Calculated properties

According to DFT (LDA), MnP-type PdGe (Pnma) has a theoretical density of 9.63 g/cm3, a decomposition energy (negative if stable) of -69 meV/atom and a DOS at E_F of 0.25 per eV per atom.
According to DFT-r2SCAN, CaSnGeO5 (P-1, No. 2) has a theoretical density of 5.06 g/cm3, a decomposition energy (negative if stable) of -17 meV/atom and a cohesive energy of the solid of 5.23 eV/atom.
At the DFT-r2SCAN level, Sc7WB24O48 (P1, No. 1) shows a theoretical density of 2.81 g/cm3, a decomposition energy (negative if stable) of 69 meV/atom and a cohesive energy of the solid of 6.80 eV/atom.
According to r2SCAN+rVV10, Ba3SrZn2W2O12 (R3m, No. 160) has a theoretical density of 7.57 g/cm3, a decomposition energy (negative if stable) of 6 meV/atom and a cohesive energy of the solid of 5.92 eV/atom.
According to DFT-r2SCAN, CaPd3P (P4/nmm) has a theoretical density of 7.36 g/cm3, a decomposition energy (negative if stable) of -15 meV/atom, a cohesive energy of the solid of 4.41 eV/atom and a DOS at E_F of 0.44 per eV per atom.
At the DFT-r2SCAN level, La3In5O12 (Ia-3d) shows a theoretical density of 6.57 g/cm3, a decomposition energy (negative if stable) of 46 meV/atom and a cohesive energy of the solid of 5.41 eV/atom.
At the DFT-r2SCAN level, Ba6ZrO8 (I4/mmm) shows a theoretical density of 5.88 g/cm3, a decomposition energy (negative if stable) of 24 meV/atom and a cohesive energy of the solid of 5.73 eV/atom.
At the r2SCAN+rVV10 level, NaIn3As2Se2 (P-4m2) shows a theoretical density of 4.80 g/cm3, a decomposition energy (negative if stable) of 37 meV/atom and a cohesive energy of the solid of 3.22 eV/atom.
At the DFT-r2SCAN level, LuMg4Ga2 (Cmmm, No. 65) shows a theoretical density of 4.63 g/cm3, a decomposition energy (negative if stable) of 62 meV/atom, a cohesive energy of the solid of 2.64 eV/atom and a DOS at E_F of 0.34 per eV per atom.
According to DFT-r2SCAN, lithium bismuthate (Pccn, No. 56) has a theoretical density of 7.46 g/cm3, a decomposition energy (negative if stable) of -6 meV/atom and a cohesive energy of the solid of 3.82 eV/atom.
At the DFT-r2SCAN level, ordered Mg0.8Zn0.2S (I-4, No. 82) shows a theoretical density of 2.43 g/cm3, a decomposition energy (negative if stable) of 32 meV/atom and a cohesive energy of the solid of 3.81 eV/atom.
According to DFT-r2SCAN, ZrTi4TaN8 (Amm2, No. 38) has a theoretical density of 6.72 g/cm3, a decomposition energy (negative if stable) of 28 meV/atom, a cohesive energy of the solid of 6.70 eV/atom and a DOS at E_F of 0.08 per eV per atom.
According to r2SCAN+rVV10, MgHg2Cd2Se5 (I-4m2, No. 119) has a theoretical density of 6.17 g/cm3, a decomposition energy (negative if stable) of 19 meV/atom and a cohesive energy of the solid of 2.61 eV/atom.
According to DFT-r2SCAN, La6Ge3N2 (I4/mmm, No. 139) has a theoretical density of 5.97 g/cm3, a decomposition energy (negative if stable) of 37 meV/atom, a cohesive energy of the solid of 5.21 eV/atom and a DOS at E_F of 0.19 per eV per atom.
According to r2SCAN+rVV10, Ba4Pt (P2/m, No. 10) has a theoretical density of 4.72 g/cm3, a decomposition energy (negative if stable) of -7 meV/atom, a cohesive energy of the solid of 3.44 eV/atom and a DOS at E_F of 0.50 per eV per atom.
According to DFT-r2SCAN, K2ZnSnTe4 (I-42m, No. 121) has a theoretical density of 4.75 g/cm3, a decomposition energy (negative if stable) of -3 meV/atom and a cohesive energy of the solid of 2.72 eV/atom.
According to DFT-r2SCAN, ZnInGeAs3 (C2221) has a theoretical density of 5.41 g/cm3, a decomposition energy (negative if stable) of 26 meV/atom and a cohesive energy of the solid of 2.98 eV/atom.
According to DFT-r2SCAN, TbAsS (Pnma, No. 62) has a theoretical density of 7.03 g/cm3, a decomposition energy (negative if stable) of -74 meV/atom and a DOS at E_F of 0.00 per eV per atom.
At the DFT-r2SCAN level, Sr3Al2As4 (C2/c) shows a theoretical density of 4.22 g/cm3, a decomposition energy (negative if stable) of -39 meV/atom and a cohesive energy of the solid of 3.84 eV/atom. In experiments on Sr3Al2As4 (C2/c), the density is 4.259 g/cm³ (monoclinic, 200 K, from X-ray cell).
According to DFT-r2SCAN, Hf10Ga3Sb3 (Fmm2) has a theoretical density of 12.09 g/cm3, a decomposition energy (negative if stable) of 1 meV/atom, a cohesive energy of the solid of 5.57 eV/atom and a DOS at E_F of 0.51 per eV per atom.
According to r2SCAN+U, Li4Fe3Cr3Sb2O16 (Cm) has a theoretical density of 4.90 g/cm3 and a decomposition energy (negative if stable) of 8 meV/atom.
At the r2SCAN+rVV10 level, Te3SeO8 (P-1, No. 2) shows a theoretical density of 5.60 g/cm3, a decomposition energy (negative if stable) of -6 meV/atom and a cohesive energy of the solid of 3.79 eV/atom.
At the DFT-r2SCAN level, Mn3ReO6 (Pc) shows a theoretical density of 6.91 g/cm3, a decomposition energy (negative if stable) of 102 meV/atom and a DOS at E_F of 0.05 per eV per atom.
At the DFT-r2SCAN level, monoclinic AlNbO4 (C2/m) shows a theoretical density of 4.31 g/cm3, a decomposition energy (negative if stable) of 51 meV/atom and a cohesive energy of the solid of 6.60 eV/atom.